Calculations on the reaction CHCHO* → C2H2* + O* on Ru(10-11) with optB88-vdW//rev-vdW-DF2 (remark: the same calculation in rev-vdW-DF2 missed its lab check) yield an activation energy from the adsorbed reactant of 0.59 eV.